First-principles data

| Compound | Symmetry | Case | Method | Result |
|---|---|---|---|---|
| Hf$_2$Rh$_3$Ir$_3$ intermetallic | Pmmm, #47 | - | r2SCAN | electric field gradient V$_{zz}$ at Hf -3.05 ×10²¹ V/m²; Hf NQCC (absolute value) 248 MHz; highest NQR transition frequency for Hf 47.7 MHz |
| Mg2MnGaN4 | Pmn21 | - | r2SCAN + SOC | magnetocrystalline anisotropy K 0.0026 MJ/m³; E$_{MAE}$ 0.0015 meV per magnetic atom |
| Hf$_2$Co$_2$Ir intermetallic | P4/mbm, #127 | - | r2SCAN | T$_N$ 205 K |
| BaScOsO6 | P312 | 189Os Mössbauer spectrum | r2SCAN | eQV_zz(Os) -22.33 mm/s; electric field gradient V$_{zz}$ at Os -31.4 ×10²¹ V/m²; EFG asymmetry (Os) 0.00 |